Computed values

[PBE0-D3(BJ)//ωB97X-D3(BJ)] vapor-phase conversion of VCl4 and SiH(CH3)3 into VHCl3 and SiCl(CH3)3 by exchange of ligands (remark: not checked against measurements): enthalpy change of the reaction at 298 K = 20.2 kJ/mol